Simulation summary

Cl at the Σ7 (0001) twist grain boundary in hcp Ru, solute coverage of one atom per 1.33 nm²
functional: PBEsol
remark: the same calculation in r2SCAN missed its lab check
segregation energy from a substitutional site in bulk Ru (negative if bound) (most stable site): -1.25 eV